r2SCAN meta-GGA predicts that Au4InPd7 (P-43m) has a formation energy from the elements of 0.17 eV/atom.
DFT (PBEsol) predicts that MnNi5 (Cmmm) has a formation energy from the elements of -0.05 eV/atom.
HSE06 hybrid DFT predicts that TlTaF6 (R-3m) has a formation energy from the elements of -3.11 eV/atom.
DFT (PBEsol) predicts that Ga3Al2P2Sb3 (R3m) has a formation energy from the elements of -0.22 eV/atom.
rSCAN gives Ta2ZrC3 (Immm) (remark: doubtful: it includes the strain energy of another functional's geometry) a formation energy from the elements of -0.88 eV/atom.
rev-vdW-DF2 predicts that LaPdGeP (P4/nmm) has a formation energy from the elements of -0.99 eV/atom.
DFT (PBEsol) predicts that BaCaLa2Cu (P4/mmm) has a formation energy from the elements of 0.11 eV/atom.
r2SCAN meta-GGA gives Sc2InGaN4 (P4mm) a formation energy from the elements of -1.09 eV/atom.
rSCAN gives Hg3ZnS2Te2 (Pmm2) (remark: doubtful: it includes the strain energy of another functional's geometry) a formation energy from the elements of -0.30 eV/atom.
TM predicts that K2PtTe2 (Cmc2_1) (remark: doubtful: it includes the strain energy of another functional's geometry) has a formation energy from the elements of -0.78 eV/atom.
PET-OMAD-S (machine-learned potential) predicts that TaNb5C3 (Cm) has a formation energy from the elements of -0.58 eV/atom.
DFT-LDA predicts that CuCNSe (R3m) has a formation energy from the elements of 0.29 eV/atom.
SevenNet-0 (machine-learned potential) predicts that Y3Sb2Te (P-3m1) has a formation energy from the elements of -1.28 eV/atom.
MS1 gives Ir3Ge (I4/mcm) a formation energy from the elements of -0.10 eV/atom.
r2SCAN meta-GGA gives GaSc2AlN4 (Pmmm) a formation energy from the elements of -1.36 eV/atom.
HSE06 hybrid DFT gives ordered CdSe0.25Te0.75 (Cmmm) a formation energy from the elements of -0.42 eV/atom.
BLYP gives RuZn2Ga (P6_3/mmc) (remark: doubtful: it includes the strain energy of another functional's geometry) a formation energy from the elements of -0.05 eV/atom.
RPA@r2SCAN gives ScWV4 (F-43m) a formation energy from the elements of 0.14 eV/atom.
r2SCAN meta-GGA gives ordered CdS0.75Te0.25 (Cm) a formation energy from the elements of -0.73 eV/atom.
optB88-vdW predicts that InGa2Ge (Pmmm) (remark: doubtful: it includes the strain energy of another functional's geometry) has a formation energy from the elements of 0.15 eV/atom.
rev-vdW-DF2 gives K2ThSnSe2S2 (P2/m) a formation energy from the elements of -1.41 eV/atom.
HSE06 hybrid DFT predicts that AgTi5 (P-6m2) (remark: doubtful: it includes the strain energy of another functional's geometry) has a formation energy from the elements of 0.07 eV/atom.
DFT (PBEsol) gives KRb3I4Br2Cl2 (P1) a formation energy from the elements of -1.37 eV/atom.
r2SCAN+D3(BJ) predicts that TiMo2Se6 (P3m1) has a formation energy from the elements of -0.88 eV/atom.
r2SCAN meta-GGA predicts that HfSiC2 (Pmc2_1) (remark: doubtful) has a formation energy from the elements of -0.31 eV/atom.
optB88-vdW gives Ba4H4At3Cl (I4mm) a formation energy from the elements of -1.46 eV/atom.
HSE06 hybrid DFT gives ordered Hg0.5Zn0.5O (R3m) a formation energy from the elements of -0.76 eV/atom.
RPA@r2SCAN predicts that PtRu3 (Pm-3m) has a formation energy from the elements of 0.04 eV/atom.
DFT (PBEsol) predicts that YSc3Zn4 (P4/mmm) has a formation energy from the elements of -0.36 eV/atom.
r2SCAN meta-GGA predicts that Y3Au3Ag3Al2Ga (Imm2) has a formation energy from the elements of -0.56 eV/atom.
PET-OMAD-S (machine-learned potential) predicts that SnSi5C6 (Pmm2) has a formation energy from the elements of -0.05 eV/atom.
HSE06 hybrid DFT predicts that K3CrMo2O6 (C2/m) (remark: not the ground state; doubtful: the cell isn't fully relaxed) has a formation energy from the elements of -1.64 eV/atom.